Relaxed structures from a DFT study of an O vacancy near the interface of amorphous La2O3 on amorphous SiO2

They can include metastable forms and reference structures, such as a clean host or a free molecule. Learned potentials proposed many of the starting structures, and made any amorphous part.

A periodic cell (La36O123Si35, charge +1, net moment 1 μB), relaxed in r2SCAN:
194
Lattice="11 0 0 0 11 0 0 0 26.0342" pbc="T T T"
O 4.645 5.724 0.034
Si 1.333 3.925 0.065
La 4.952 10.397 0.062
O 5.757 8.075 0.283
La 1.386 0.896 0.424
O 0.975 8.209 0.378
O 7.464 10.823 0.64
La 8.761 3.015 0.671
O 10.042 0.41 0.789
O 2.709 3.356 0.803
La 10.316 6.482 0.865
O 0.11 3.352 0.961
O 3.077 10.556 1.085
La 2.812 6.936 1.374
O 5.995 3.171 1.522
O 8.718 5.013 2.101
La 7.271 8.895 2.429
O 5.418 10.471 2.417
O 0.86 6.035 2.583
O 9.552 8.311 2.567
O 8.674 2.053 2.732
La 6.435 5.206 2.775
O 4.067 5.626 2.936
O 1.397 0.983 3.006
La 10.091 0.019 3.246
La 6.473 1.453 3.267
La 2.761 3.696 3.333
O 2.73 8.244 3.365
La 3.176 10.566 3.496
O 6.404 7.408 4.01
La 9.732 3.912 4.074
O 4.23 2.11 4.224
La 0.217 7.545 4.199
O 7.926 10.34 4.275
O 7.017 3.851 4.516
O 1.053 3.599 4.841
O 0.312 9.823 4.904
O 10.056 1.667 4.994
La 4.021 7.102 4.951
O 5.934 1.137 5.626
O 3.628 4.846 5.602
O 10.046 5.731 5.586
La 1.167 1.425 5.815
La 7.389 8.584 6.032
O 2.924 10.652 5.977
O 1.83 7.316 6.081
La 5.377 3.493 6.202
La 8.424 1.055 6.418
La 1.447 5.066 6.755
O 5.24 8.215 6.802
La 1.258 9.355 7.077
O 10.46 0.221 7.614
O 8.63 3.075 7.57
O 7.35 10.368 7.573
La 4.793 10.551 7.646
O 1.469 2.744 7.731
La 8.8 5.606 7.728
O 8.841 7.944 7.723
O 6.278 4.985 8.017
O 5.05 2.051 8.243
O 10.905 5.217 8.569
O 2.735 9.934 8.65
O 2.901 5.37 8.829
La 4.831 6.796 9.05
La 9.249 9.832 9.148
La 10.531 2.809 9.196
La 6.994 2.992 9.323
La 3.154 2.926 9.38
O 5.165 9.124 9.785
O 8.853 1.349 10.05
O 8.585 4.538 10.129
La 1.171 6.06 10.433
O 0.087 8.568 10.452
O 1.14 3.649 10.714
O 2.645 1.21 10.914
La 2.862 9.81 10.885
O 6.135 6.556 11.098
O 3.192 7.261 11.094
O 8.479 9.798 11.397
O 4.178 3.795 11.518
O 6.528 2.404 11.613
La 6.362 8.834 11.702
La 8.047 5.343 12.155
La 8.504 1.121 12.258
Si 5.379 3.174 12.441
O 4.859 10.543 12.439
La 1.99 2.568 12.587
O 10.656 6.234 12.629
La 10.286 8.736 12.626
La 4.245 6.09 12.788
O 0.021 1.413 13.01
O 1.566 9.675 13.049
O 8.862 3.344 13.236
O 5.991 4.448 13.22
O 1.952 5.047 13.157
O 4.603 2.084 13.413
O 8.192 7.591 13.389
Si 4.749 0.475 13.73
Si 0.581 5.605 13.811
O 5.688 7.668 13.893
O 9.499 10.655 14.013
Si 10.605 0.743 14.444
O 3.332 0.198 14.478
Si 2.066 10.168 14.493
O 6.106 0.325 14.645
Si 7.13 7.716 14.626
Si 9.479 3.464 14.718
O 10.787 4.456 14.658
O 0.976 6.814 14.88
O 0.875 0.04 15.209
O 9.967 2.013 15.294
O 2.565 8.858 15.326
O 3.556 6.316 15.423
O 7.314 9.114 15.44
O 8.307 4.081 15.671
O 7.427 6.555 15.729
Si 2.255 7.332 15.723
Si 6.729 10.523 15.931
O 5.685 4.732 16.297
Si 7.298 5.105 16.418
Si 4.259 5.407 16.64
O 7.902 0.373 16.661
O 3.085 4.339 17.005
O 5.511 10.329 16.982
O 2.082 7.322 17.334
O 1.019 2.794 17.909
O 4.482 6.437 17.871
Si 8.358 1.106 18.025
O 7.769 5.115 17.989
O 7.677 2.569 18.14
O 9.966 1.231 18.215
Si 2.413 3.538 18.243
Si 3.319 7.456 18.39
O 3.883 8.946 18.484
Si 5.169 9.909 18.497
O 3.537 2.452 18.649
Si 8.219 3.872 18.941
Si 10.847 2.379 18.985
O 9.823 3.658 19.191
O 6.463 9.143 19.153
O 7.812 0.33 19.324
O 4.787 0.221 19.371
O 1.973 4.512 19.48
Si 3.752 1.363 19.823
O 2.823 6.981 19.827
Si 7.576 9.927 20.044
O 2.33 0.692 20.207
O 9.02 9.222 20.287
O 7.529 4 20.405
Si 2.514 5.585 20.562
Si 0.94 1.218 20.903
O 4.345 2.212 21.079
O 3.891 4.926 21.103
O 10.94 10.953 21.107
O 0.371 8.344 21.245
Si 10.252 9.511 21.331
O 6.84 10.227 21.45
O 1.471 5.993 21.746
Si 4.359 3.607 21.894
Si 7.409 3.792 21.996
Si 1.34 7.544 22.272
O 2.884 8.103 22.279
O 1.451 1.819 22.357
O 7.976 2.333 22.477
O 5.845 3.86 22.456
O 8.156 4.979 22.78
O 9.577 9.508 22.794
Si 6.308 10.099 22.93
O 4.767 9.675 23.15
O 3.386 3.476 23.189
Si 3.888 8.349 23.497
O 6.361 0.538 23.68
Si 2.31 2.305 23.669
O 0.836 7.788 23.79
O 7.191 9.024 23.752
Si 7.558 1.641 23.892
O 9.036 7.144 23.92
O 4.917 7.163 23.858
Si 8.782 8.721 23.93
Si 8.368 5.687 24.217
O 8.806 0.853 24.589
O 3.228 1.387 24.637
O 1.241 3.038 24.677
O 0.99 10.343 24.764
O 7.011 2.731 24.92
O 3.067 8.653 24.881
O 6.952 5.98 24.987
Si 1.36 8.83 24.983
O 9.302 4.916 25.238
Si 5.587 6.802 25.319
O 9.188 9.284 25.395
La 4.831 3.446 25.619
O 1.383 5.501 25.914
Si 8.879 10.822 25.894

A periodic cell (La36O123Si35, charge +1, net moment 1 μB), relaxed in r2SCAN:
194
Lattice="11 0 0 0 11 0 0 0 26.0342" pbc="T T T"
O 4.542 5.849 0.019
La 4.988 10.448 0.029
Si 1.481 3.941 0.061
O 0.996 8.383 0.138
O 5.866 8.079 0.308
La 1.451 0.892 0.547
O 7.492 10.861 0.565
O 10.072 0.489 0.702
La 8.801 3.057 0.716
La 10.403 6.626 0.743
O 0.223 3.224 0.792
O 2.815 3.38 0.879
O 3.092 10.369 1.079
La 2.833 7.267 1.304
O 6.18 3.377 1.545
O 8.884 5.056 2.117
O 5.45 10.679 2.406
O 0.933 6.334 2.482
O 9.578 8.466 2.519
La 7.304 9.078 2.477
La 6.545 5.475 2.726
O 8.661 2.096 2.81
O 1.373 0.919 2.853
O 4.181 5.895 2.905
La 10.086 0.087 3.235
La 2.832 4.023 3.281
La 6.4 1.691 3.384
O 2.763 8.409 3.399
La 3.266 10.658 3.473
O 6.458 7.59 4.048
O 3.989 2.264 4.146
La 9.669 3.987 4.164
La 0.208 7.651 4.176
O 7.99 10.334 4.386
O 6.948 4.17 4.477
O 1.042 3.822 4.745
O 0.32 9.93 4.896
O 10.237 1.737 4.997
La 4.049 7.231 4.953
La 1.426 1.634 5.568
O 3.605 5.018 5.589
O 9.997 5.851 5.62
O 6.445 1.587 5.688
O 3.042 10.733 6.023
O 1.798 7.423 6.067
La 7.461 8.554 6.094
La 5.359 3.553 6.171
La 8.541 0.986 6.378
La 1.438 5.192 6.726
O 5.306 8.195 6.865
La 1.29 9.519 7.038
O 1.569 2.785 7.596
O 8.769 3.066 7.598
O 7.387 10.357 7.624
La 8.806 5.601 7.779
La 4.86 10.502 7.773
O 10.546 0.195 7.87
O 8.863 7.933 7.88
O 6.258 4.947 8.054
O 5.019 2.009 8.295
O 10.912 5.197 8.577
O 2.825 9.668 8.698
O 2.885 5.396 8.863
La 4.824 6.819 9.024
La 10.628 2.643 9.055
La 7.034 2.928 9.235
La 9.207 9.848 9.236
La 3.169 2.956 9.319
O 5.328 9.092 9.751
O 8.9 1.365 10.118
O 8.477 4.588 10.13
La 1.119 6.001 10.428
O 1.106 3.66 10.691
O 0.11 8.738 10.674
O 2.437 1.18 10.8
La 2.527 9.751 10.914
O 6.026 6.565 11.166
O 3.101 7.293 11.182
O 4.103 3.765 11.525
O 6.486 2.396 11.578
O 8.403 9.855 11.558
La 6.229 8.874 11.74
La 7.922 5.348 12.101
La 8.468 1.167 12.278
Si 5.326 3.143 12.417
La 1.977 2.57 12.511
O 4.564 10.467 12.467
O 10.571 6.285 12.641
La 4.16 6.073 12.795
La 10.156 8.754 12.755
O 5.93 4.406 13.215
O 1.822 5.025 13.218
O 1.327 9.795 13.213
O 0.013 1.626 13.334
O 8.833 3.333 13.334
O 4.541 2.037 13.369
O 8.054 7.527 13.393
Si 4.553 0.435 13.732
Si 0.49 5.689 13.834
O 5.528 7.677 13.937
O 9.357 10.893 14.243
O 3.142 0.301 14.538
Si 10.579 0.817 14.636
Si 6.99 7.693 14.613
Si 1.935 10.212 14.631
O 5.864 0.201 14.676
Si 9.366 3.658 14.781
O 10.613 4.678 14.795
O 0.901 6.925 14.87
O 2.529 8.88 15.371
O 7.284 9.106 15.369
O 0.761 0.053 15.458
O 3.35 6.177 15.501
O 10.039 2.291 15.649
O 8.112 4.094 15.697
O 7.229 6.559 15.752
Si 2.182 7.351 15.769
Si 6.466 10.363 15.932
O 5.492 4.641 16.179
Si 7.046 5.108 16.387
Si 4.083 5.243 16.681
O 7.441 0.323 16.791
O 5.259 9.868 16.897
O 3.1 4.055 17.186
Si 10.392 2.47 17.348
O 0.969 2.585 17.424
O 2.027 7.362 17.378
O 9.7 1.13 17.886
O 4.371 6.272 17.889
O 7.416 5.095 17.975
Si 8.074 1.025 18.084
O 9.698 3.748 18.052
O 7.448 2.504 18.273
Si 2.216 3.206 18.263
Si 3.226 7.263 18.486
Si 5.163 9.641 18.498
Si 8.189 3.882 18.715
O 3.929 8.66 18.822
O 3.022 1.946 18.85
O 6.608 9.045 19.005
O 4.833 0.052 19.216
O 1.622 4.163 19.44
O 7.851 0.269 19.462
O 2.59 6.599 19.776
Si 3.729 0.977 19.95
Si 7.673 9.772 20.006
O 9.166 9.154 20.19
O 8.212 4.045 20.318
Si 2.259 5.212 20.521
O 2.696 0.024 20.742
O 4.51 1.959 20.971
O 3.632 4.504 20.983
O 0.429 8.107 21.198
Si 10.355 9.319 21.316
O 0.165 10.736 21.269
O 6.899 9.888 21.4
Si 4.511 3.384 21.72
Si 7.626 3.829 21.824
O 6.011 3.928 21.821
O 1.333 5.706 21.759
Si 1.627 10.996 21.987
Si 1.385 7.287 22.248
O 3.001 7.648 22.244
O 8.059 2.374 22.411
O 1.837 1.47 22.678
O 9.566 9.279 22.724
O 8.144 5.013 22.786
Si 6.314 10.045 22.858
O 4.766 9.602 22.974
O 1.817 9.898 23.133
O 3.886 3.168 23.213
O 6.381 0.561 23.429
Si 3.954 8.241 23.398
O 0.874 7.611 23.747
Si 7.57 1.645 23.787
Si 2.702 2.19 23.841
O 5.103 7.187 23.832
O 7.188 9.114 23.851
Si 8.756 8.704 23.967
O 8.913 7.125 24.118
Si 8.318 5.618 24.276
O 8.807 0.826 24.471
O 1.648 3.133 24.636
Si 1.451 8.925 24.664
O 7.007 2.695 24.848
O 3.155 8.578 24.793
O 3.49 1.295 24.938
O 6.884 5.794 25.081
O 9.323 4.867 25.238
Si 5.614 6.819 25.345
O 9.287 9.344 25.353
La 4.958 3.586 25.73
Si 8.901 10.869 25.826
O 1.441 5.522 25.978

A periodic cell (La36O123Si35, charge +2), relaxed in HSE06:
194
Lattice="11 0 0 0 11 0 0 0 26.0342" pbc="T T T"
O 5.561 8.2 0.08
Si 1.555 3.916 0.185
La 1.247 0.465 0.51
O 0.357 2.861 0.517
O 1.234 5.454 0.494
O 7.322 10.609 0.543
O 9.889 0.237 0.828
La 8.991 3.188 0.797
La 10.392 6.997 0.809
O 2.897 3.449 1.038
O 3.08 10.116 1.026
La 3.112 7.588 1.377
O 6.359 3.686 1.607
O 5.31 0.352 2.086
O 9.243 5.019 2.375
O 1.044 7.451 2.421
O 9.041 8.131 2.414
La 6.783 9.19 2.591
O 1.183 0.491 2.784
O 8.758 2.121 2.844
La 6.875 5.667 2.848
O 4.311 6.07 2.865
O 4.294 8.806 3.183
La 9.909 0.023 3.323
La 2.977 4.274 3.325
La 3.386 10.893 3.33
La 6.496 1.894 3.397
O 7.629 10.589 4.13
O 3.813 2.34 4.242
La 10.672 7.45 4.273
La 9.64 3.854 4.386
O 6.609 7.531 4.35
O 6.988 4.241 4.484
O 1.051 4.053 4.675
O 10.406 1.601 5.036
La 4.225 7.388 4.999
O 10.104 9.415 5.309
La 1.644 1.845 5.487
O 3.705 5.142 5.588
O 6.62 1.794 5.708
O 9.779 5.814 5.732
O 2.683 10.713 5.716
O 1.647 7.501 5.809
La 5.447 3.66 6.24
La 7.661 8.586 6.178
La 8.6 0.935 6.411
La 1.538 5.316 6.753
La 1.155 9.553 6.912
O 5.353 8.23 6.968
O 1.657 2.853 7.54
O 8.874 2.985 7.623
O 7.409 10.404 7.686
La 8.826 5.572 7.948
La 4.908 10.379 7.925
O 10.573 0.201 7.977
O 6.297 4.87 8.113
O 8.697 7.867 8.12
O 5.062 1.959 8.299
O 0.008 5.291 8.572
O 2.73 9.613 8.577
O 2.967 5.392 8.811
La 10.72 2.503 9.011
La 4.878 6.777 9.076
La 7.104 2.811 9.247
La 3.231 2.925 9.287
La 9.245 9.831 9.338
O 5.223 9.115 9.827
O 8.969 1.335 10.164
O 8.464 4.519 10.177
La 1.183 5.915 10.449
O 1.161 3.597 10.627
O 2.449 1.124 10.717
O 0.097 8.808 10.705
La 2.501 9.7 10.835
O 6.055 6.574 11.191
O 3.134 7.222 11.157
O 4.128 3.707 11.486
O 6.493 2.298 11.565
O 8.379 9.836 11.599
La 6.231 8.859 11.803
La 7.932 5.319 12.127
La 8.506 1.156 12.308
La 2.006 2.509 12.444
Si 5.337 3.072 12.382
O 4.521 10.402 12.451
O 10.6 6.256 12.604
La 4.2 6.025 12.783
La 10.174 8.732 12.783
O 1.849 4.982 13.129
O 5.942 4.34 13.166
O 1.349 9.736 13.212
O 4.529 1.978 13.331
O 0.074 1.628 13.358
O 8.833 3.308 13.36
O 8.094 7.484 13.434
Si 4.531 0.377 13.706
Si 0.531 5.642 13.776
O 5.576 7.616 13.951
O 9.427 10.868 14.205
O 3.145 0.248 14.541
O 5.839 0.121 14.632
Si 10.635 0.792 14.637
Si 7.028 7.661 14.649
Si 1.954 10.146 14.631
O 10.681 4.628 14.743
Si 9.418 3.636 14.785
O 0.958 6.866 14.808
O 2.555 8.814 15.371
O 7.299 9.094 15.374
O 3.395 6.094 15.463
O 0.785 10.993 15.461
O 10.075 2.272 15.652
O 8.214 4.131 15.731
Si 2.221 7.271 15.731
O 7.272 6.567 15.823
Si 6.521 10.387 15.906
O 5.59 4.608 16.186
Si 7.129 5.104 16.444
O 7.549 0.459 16.541
Si 4.158 5.18 16.646
O 5.433 9.962 17.023
O 3.211 3.968 17.166
Si 10.443 2.459 17.346
O 2.034 7.231 17.333
O 1.02 2.579 17.368
O 4.424 6.234 17.834
Si 8.115 1.036 17.921
O 9.75 1.113 17.866
O 7.497 5.074 18.034
O 9.77 3.712 18.111
O 7.509 2.499 18.233
Si 2.28 3.143 18.215
Si 3.256 7.197 18.412
Si 5.148 9.61 18.573
O 3.88 8.634 18.685
O 2.994 1.848 18.838
Si 8.254 3.841 18.764
O 7.742 0.148 19.157
O 6.481 8.935 19.257
O 1.714 4.107 19.394
O 4.729 10.949 19.358
O 2.694 6.528 19.731
Si 3.69 0.974 20.014
Si 7.622 9.82 20.007
O 9.117 9.225 20.204
O 8.257 3.926 20.38
Si 2.298 5.162 20.475
O 2.63 0.175 20.946
O 4.545 2.001 20.907
O 3.581 4.479 21.148
O 0.412 8.241 21.073
Si 10.319 9.426 21.288
O 0.085 10.876 21.273
O 7.022 10.314 21.405
O 1.27 5.741 21.593
Si 4.549 3.357 21.764
O 6.033 3.945 21.808
Si 7.635 3.738 21.883
Si 1.357 7.311 22.012
O 2.925 7.819 22.006
Si 1.465 0.234 22.078
O 7.96 2.269 22.509
O 9.628 9.34 22.737
O 4.781 9.613 22.705
O 1.66 1.684 22.81
Si 6.307 10.128 22.797
O 8.186 4.835 22.917
Si 3.978 8.264 23.138
O 4.038 2.99 23.26
O 1.493 10.171 23.315
O 0.897 7.567 23.549
O 6.271 0.534 23.618
O 5.044 7.163 23.594
O 7.153 9.068 23.661
O 8.876 7.098 23.835
Si 7.512 1.602 23.93
Si 2.67 2.341 23.928
Si 8.709 8.674 23.855
Si 8.262 5.674 24.298
Si 1.502 8.873 24.324
O 3.131 8.628 24.496
O 8.724 0.711 24.565
O 1.977 3.618 24.632
O 3.202 1.289 25.028
O 7.021 2.655 25.016
O 6.79 5.928 25.002
Si 5.461 6.891 25.166
O 9.15 9.197 25.316
O 9.2 5.121 25.451
O 0.855 9.03 25.746
O 4.366 5.931 25.847
La 4.996 3.716 25.897
Si 8.745 10.694 25.882
La 4.936 10.646 25.953

A periodic cell (La36O123Si35, charge +1, net moment 1 μB), relaxed in HSE06:
194
Lattice="11 0 0 0 11 0 0 0 26.0342" pbc="T T T"
Si 1.485 3.857 0.005
La 4.954 10.386 0.117
O 5.782 8.039 0.284
O 0.985 8.158 0.296
La 1.395 0.822 0.433
O 7.458 10.791 0.6
La 8.78 2.965 0.746
O 0.193 3.149 0.672
O 10.017 0.411 0.786
O 2.793 3.355 0.885
La 10.377 6.411 0.851
O 3.035 10.352 1.099
La 2.849 7.027 1.362
O 6.218 3.301 1.573
O 8.896 4.91 2.179
O 0.978 6.11 2.549
O 9.52 8.175 2.516
La 7.325 8.997 2.518
O 5.407 10.592 2.463
La 6.566 5.365 2.798
O 1.349 0.925 2.876
O 8.659 2.033 2.857
O 4.198 5.732 2.933
La 10.128 0.086 3.269
La 2.787 3.889 3.312
La 6.384 1.565 3.399
O 2.788 8.268 3.379
La 3.132 10.556 3.455
O 6.429 7.521 4.068
O 4.12 2.296 4.155
La 9.636 3.887 4.228
La 0.216 7.553 4.15
O 8.015 10.233 4.392
O 7.029 4.152 4.571
O 1.031 3.706 4.831
O 0.447 9.819 4.77
La 4.039 7.123 4.948
O 10.214 1.641 5.051
O 3.58 4.939 5.627
O 10.034 5.791 5.64
O 6.452 1.507 5.697
La 1.359 1.592 5.708
O 3.031 10.754 5.996
La 5.349 3.475 6.133
O 1.798 7.351 6.051
La 7.353 8.565 6.122
La 8.528 0.946 6.453
La 1.419 5.159 6.74
O 5.207 8.178 6.898
La 1.315 9.453 6.968
O 8.744 3.058 7.582
O 1.45 2.778 7.716
La 8.779 5.581 7.714
O 7.311 10.339 7.669
O 10.481 10.875 7.687
La 4.796 10.543 7.751
O 8.673 7.857 7.889
O 6.263 4.925 8.08
O 4.962 2.031 8.265
O 10.888 5.274 8.597
O 2.729 9.887 8.689
O 2.893 5.445 8.861
La 4.832 6.794 9.012
La 7.001 2.923 9.191
La 10.543 2.896 9.213
La 9.216 9.755 9.199
La 3.133 2.989 9.342
O 5.115 9.167 9.83
O 8.936 1.36 10.069
O 8.563 4.477 10.123
La 1.129 6.133 10.422
O 0.011 8.571 10.61
O 1.134 3.756 10.745
O 2.55 1.254 10.877
La 2.744 9.839 10.889
O 6.097 6.605 11.1
O 3.12 7.318 11.195
O 6.506 2.433 11.536
O 4.136 3.825 11.51
O 8.413 9.876 11.533
La 6.272 8.89 11.699
La 7.95 5.363 12.043
La 8.492 1.202 12.216
Si 5.364 3.195 12.381
La 2.025 2.646 12.55
O 4.696 10.524 12.489
O 10.674 6.325 12.635
La 10.191 8.767 12.697
La 4.191 6.108 12.776
O 1.345 9.858 13.136
O 5.985 4.463 13.153
O 0.029 1.724 13.291
O 8.834 3.38 13.324
O 1.9 5.059 13.316
O 4.596 2.109 13.36
O 8.133 7.51 13.382
Si 4.603 0.512 13.732
Si 0.548 5.737 13.861
O 5.608 7.692 13.857
O 9.369 10.987 14.18
O 3.143 0.385 14.445
Si 10.584 0.909 14.581
Si 7.05 7.727 14.573
Si 1.932 10.302 14.553
O 5.859 0.31 14.743
Si 9.373 3.724 14.763
O 10.62 4.739 14.782
O 0.925 6.982 14.896
O 2.508 9 15.341
O 7.307 9.179 15.263
O 0.77 0.143 15.385
O 3.437 6.388 15.448
O 10.053 2.357 15.63
O 8.126 4.181 15.676
O 7.256 6.651 15.775
Si 2.206 7.473 15.754
Si 6.498 10.397 15.917
O 5.506 4.756 16.155
Si 7.07 5.188 16.387
Si 4.108 5.411 16.616
O 7.484 0.305 16.816
O 5.304 9.841 16.861
O 3.002 4.301 17.019
Si 10.416 2.527 17.327
O 0.993 2.67 17.416
O 2.07 7.468 17.365
O 9.736 1.181 17.868
O 4.403 6.378 17.87
O 9.713 3.793 18.038
O 7.428 5.123 17.977
Si 8.115 1.052 18.082
Si 2.264 3.381 18.135
O 7.478 2.529 18.235
Si 3.258 7.358 18.48
Si 5.186 9.709 18.466
O 3.288 2.219 18.552
Si 8.206 3.903 18.703
O 3.944 8.756 18.838
O 6.614 9.121 19.007
O 4.864 0.161 19.099
O 1.722 4.247 19.404
O 7.892 0.326 19.477
Si 3.773 1.187 19.699
O 2.643 6.679 19.773
Si 7.662 9.837 20.026
O 9.142 9.2 20.216
O 2.497 0.394 20.274
O 8.243 4.018 20.31
Si 2.313 5.292 20.516
O 4.492 2.055 20.852
O 3.658 4.597 21.054
O 0.385 8.144 21.205
Si 10.325 9.363 21.341
O 0.171 10.756 21.28
O 6.847 9.937 21.397
Si 1.743 0.046 21.688
Si 4.538 3.422 21.7
O 1.365 5.784 21.744
Si 7.658 3.806 21.82
O 6.048 3.933 21.783
Si 1.357 7.354 22.244
O 2.93 7.838 22.231
O 8.063 2.354 22.434
O 2.029 1.346 22.638
O 9.542 9.319 22.74
O 8.189 4.98 22.781
Si 6.313 10.035 22.882
O 4.756 9.619 23.039
O 3.964 3.117 23.192
Si 3.917 8.269 23.423
O 6.411 0.535 23.466
O 0.854 7.709 23.735
Si 7.579 1.634 23.82
Si 2.815 2.104 23.827
O 5.004 7.156 23.819
O 7.177 9.041 23.812
Si 8.754 8.675 23.965
O 8.956 7.097 24.068
Si 8.318 5.613 24.265
O 8.796 0.828 24.55
O 1.718 3.023 24.597
O 1.055 10.295 24.69
O 3.084 8.585 24.788
O 7.007 2.691 24.864
Si 1.39 8.77 24.909
O 3.618 1.286 24.963
O 6.869 5.834 25.006
O 9.244 4.847 25.289
Si 5.572 6.784 25.315
O 9.239 9.303 25.366
La 4.963 3.501 25.783
O 1.419 5.435 25.92
Si 8.871 10.818 25.866
O 4.547 5.767 26.022

A periodic cell (La36O123Si35), relaxed in HSE06:
194
Lattice="11 0 0 0 11 0 0 0 26.0342" pbc="T T T"
Si 1.29 3.941 0.026
La 4.97 10.396 0.14
O 5.657 8.081 0.292
O 0.969 8.222 0.339
La 1.348 0.931 0.399
O 7.437 10.774 0.629
O 9.996 0.421 0.823
La 8.704 3.041 0.764
O 2.659 3.363 0.766
O 0.067 3.315 0.875
La 10.298 6.504 0.908
O 3.068 10.625 1.077
La 2.793 6.993 1.37
O 6.002 3.271 1.533
O 8.756 4.979 2.181
O 9.515 8.24 2.534
O 5.397 10.548 2.48
O 0.885 6.148 2.58
La 7.278 8.987 2.563
O 8.576 2.063 2.83
La 6.426 5.319 2.755
O 1.295 0.995 2.912
O 4.069 5.696 2.91
La 10.091 0.096 3.269
La 2.704 3.799 3.297
O 2.784 8.299 3.338
La 6.317 1.578 3.395
La 3.087 10.617 3.462
O 6.369 7.466 4.041
O 4.037 2.21 4.099
La 9.581 3.911 4.214
La 0.175 7.58 4.196
O 7.993 10.193 4.422
O 6.926 4.09 4.52
O 0.98 3.678 4.845
O 0.448 9.859 4.782
La 3.992 7.114 4.93
O 10.113 1.657 5.033
O 3.561 4.902 5.597
O 9.973 5.787 5.628
La 1.251 1.544 5.74
O 6.383 1.476 5.697
O 1.78 7.335 6.042
O 3.019 10.745 5.99
La 7.338 8.499 6.126
La 5.333 3.479 6.17
La 8.468 0.938 6.461
La 1.424 5.119 6.745
O 5.186 8.156 6.87
La 1.346 9.444 6.995
O 8.722 3.049 7.578
O 7.313 10.281 7.634
O 1.454 2.753 7.714
La 4.823 10.539 7.711
O 10.54 10.938 7.654
La 8.784 5.556 7.764
O 8.704 7.839 7.863
O 6.269 4.908 8.059
O 4.993 2.006 8.267
O 10.906 5.222 8.596
O 2.784 9.88 8.67
O 2.904 5.396 8.828
La 4.83 6.777 9.05
La 10.544 2.844 9.207
La 7.008 2.913 9.24
La 9.274 9.718 9.164
La 3.148 2.945 9.353
O 5.163 9.126 9.838
O 8.903 1.323 10.022
O 8.577 4.465 10.133
La 1.169 6.082 10.428
O 0.023 8.444 10.502
O 1.16 3.663 10.72
O 2.665 1.208 10.886
La 2.921 9.813 10.883
O 6.141 6.549 11.11
O 3.202 7.242 11.119
O 8.481 9.788 11.427
O 4.182 3.777 11.503
O 6.537 2.379 11.556
La 6.385 8.812 11.71
La 8.037 5.308 12.116
La 8.546 1.124 12.2
Si 5.396 3.145 12.395
La 2.017 2.564 12.548
O 4.881 10.508 12.463
O 10.689 6.215 12.634
La 10.277 8.707 12.641
La 4.264 6.061 12.767
O 0.04 1.454 13.011
O 1.555 9.689 13.026
O 8.853 3.341 13.241
O 6.009 4.415 13.174
O 1.973 5.011 13.207
O 4.627 2.062 13.381
O 8.208 7.551 13.402
Si 4.753 0.463 13.73
Si 0.595 5.585 13.822
O 5.707 7.633 13.892
O 9.515 10.681 13.977
Si 10.611 0.764 14.424
O 3.322 0.203 14.456
Si 2.054 10.176 14.467
Si 7.142 7.697 14.626
O 6.082 0.324 14.677
Si 9.472 3.466 14.716
O 10.769 4.465 14.675
O 0.982 6.803 14.886
O 0.872 0.046 15.193
O 9.967 2.018 15.291
O 2.553 8.864 15.296
O 3.563 6.33 15.423
O 7.319 9.115 15.414
O 8.3 4.082 15.676
Si 2.259 7.341 15.71
O 7.437 6.566 15.761
Si 6.731 10.512 15.932
O 5.689 4.751 16.307
Si 7.305 5.11 16.429
Si 4.262 5.426 16.64
O 7.898 0.372 16.66
O 3.093 4.359 17.011
O 5.531 10.292 16.995
O 2.089 7.351 17.319
O 1.022 2.802 17.897
O 4.483 6.461 17.864
Si 8.363 1.107 18.019
O 7.778 5.109 18
O 9.968 1.234 18.206
O 7.687 2.569 18.156
Si 2.413 3.545 18.235
Si 3.316 7.471 18.381
O 3.881 8.956 18.502
Si 5.173 9.907 18.511
O 3.53 2.451 18.625
Si 10.856 2.377 18.973
Si 8.237 3.872 18.952
O 9.84 3.657 19.181
O 6.454 9.144 19.187
O 7.817 0.323 19.307
O 4.788 0.235 19.355
O 1.971 4.508 19.478
Si 3.753 1.374 19.807
O 2.807 6.981 19.804
Si 7.58 9.936 20.051
O 2.336 0.702 20.196
O 9.023 9.228 20.27
O 7.578 4.01 20.424
Si 2.513 5.591 20.55
Si 0.943 1.22 20.888
O 4.351 2.235 21.045
O 3.897 4.941 21.073
O 10.947 10.954 21.092
O 0.366 8.348 21.215
Si 10.252 9.515 21.316
O 6.867 10.266 21.454
O 1.479 6.011 21.733
Si 4.365 3.624 21.869
Si 7.421 3.815 22.015
Si 1.344 7.566 22.248
O 2.876 8.143 22.24
O 1.443 1.846 22.325
O 5.848 3.88 22.419
O 7.977 2.366 22.521
O 8.14 5.007 22.811
O 9.568 9.505 22.769
Si 6.309 10.135 22.927
O 3.386 3.495 23.149
O 4.764 9.713 23.088
Si 3.872 8.41 23.463
Si 2.297 2.347 23.641
O 6.354 0.566 23.68
O 7.185 9.058 23.745
O 4.889 7.22 23.828
O 0.837 7.818 23.755
Si 7.54 1.67 23.93
O 9.01 7.166 23.925
Si 8.773 8.743 23.923
Si 8.323 5.725 24.249
O 8.781 0.877 24.619
O 3.189 1.431 24.616
O 1.223 3.106 24.61
O 3.047 8.723 24.834
O 0.95 10.368 24.752
O 6.975 2.741 24.959
O 6.897 6.041 24.979
Si 1.343 8.862 24.956
O 9.215 4.961 25.305
Si 5.517 6.833 25.298
O 9.198 9.314 25.37
La 4.796 3.463 25.676
O 1.33 5.518 25.939
Si 8.855 10.827 25.907
O 4.562 5.739 25.994
